| Crystal | Symmetry | System | Theory | Remark | Result |
|---|---|---|---|---|---|
| disilicon dinitride oxide | Cmc21, #36 | (100) slab, sinoite structure, axes c < b < a, 17.8 Å slab, relaxed in the 1×1 cell, a cut that shares one atomic plane's atoms between the two sides, with O outermost on both sides, for the outermost O atom | r2SCAN | may depend on the slab's thickness; the clean faces are a reconstruction, which may need heat to form; the slab may have begun to change phase, so it may depend on the thickness | z − z_bulk (z along the outward surface normal) -0.58 Å; in-plane displacement from the bulk position 1.48 Å; Bader effective charge Q -1.59 e; nearest O–Si separation 1.706 Å |
| isolated Pb atom on a single MoSe2 layer | - | - | transition-state theory on PBEsol | the same calculation in r2SCAN+rVV10 missed its lab check on barriers; the prefactor is assumed, and may be tenfold off; only a scale, as the barrier is under 3 kT | per-path rate constant for hopping in the lowest-barrier direction at 250 °C 1.2e+12 s⁻¹; per-path rate constant for hopping in the lowest-barrier direction at 400 °C 2.5e+12 s⁻¹ |
| anatase (titanium(IV) oxide) | - | Mg at the Ti position, total magnetization (μB): 1 for q = -1, 0 for q = -2 | DD-r2SCAN | one charge is never the lowest (negative U); the host also self-traps holes; such values missed their lab check | vertical optical ionization energy, hole to the valence band, initial charge state -1 2.75 eV |
| hafnium(III) nitride | Fm-3m, #225 | randomly distributed Ru_Hf substitutional defects, 2.9 defects per 100 lattice sites, i.e. 6% of the Hf sublattice | r2SCAN on PBEsol geometries | many defects may have changed form on relaxing | approximate relative contribution of hafnium to the PDOS at EF 72 %; approximate relative contribution of nitrogen to the PDOS at EF 17 %; approximate relative contribution of ruthenium to the PDOS at EF 11 % |
| freestanding Hf0.5Zr0.5O2 membrane with (111) faces and 6 cation layers, derived from the polar oIII polymorph (Pca2_1) | - | polar axis c, Hf and Zr in alternate planes, with 1 × (OH⁻ added on the positive face and H⁺ added on the negative face), doped with 2 Y for Hf and 1 O vacancy per 45 Å² cell, dopants in the outermost cation layer at the polarization's negative face | LDA on r2SCAN+rVV10 geometries | not checked against measurements; includes a lasting rearrangement of the host; sensitive to the arrangement of H | Δ[E_vac(+P face) − E_vac(−P face)] on doping 0.87 eV |
| CaTiO3 (perovskite, 8 f.u. cell, 4 Sr in place of Ca, 4 Hf in place of Ti) | - | stress-free P1 structure, one SQS configuration, axes of the pseudocubic cell with a ≤ b ≤ c | r2SCAN+rVV10 | not checked against measurements | lattice parameter along the a axis 3.933 Å; lattice constant b 3.950 Å; c-axis lattice constant 3.983 Å; cell volume divided by the number of formula units 61.86 Å³ |
| amorphous Ga-Zn oxide (Ga:Zn = 1:5) | - | O atom (bonded to 1 Ga and 3 Zn; 2.73 Å from the defect) at an O vacancy (charge 0; the missing O was bonded to 1 Ga and 2 Zn; nearest metals Zn at 1.6 Å, Zn at 1.6 Å, Ga at 2.4 Å, Zn at 2.7 Å and Zn at 2.8 Å) | HSE06 on r2SCAN geometries | such values missed their lab check; a learned potential made the glass | NQCC C_Q for ¹⁷O -3.05 MHz |
| bare a-InGaZnO4 | - | band of the Al-O stretch of O bonded to Al and Ga (mixed with the Ga-O stretch of O bonded to Al and Ga; one mode per cell) at the reacting site after the step AlMe2* → AlMe* + Me* (earlier: AlMe3 monomer dissociates at its bond to Me), 1.2 nm² per periodic cell | rev-vdW-DF2 | one small patch, and a learned potential made the glass; the product may have lower forms | average length of the bonds undergoing the stretching vibration 1.702 Å |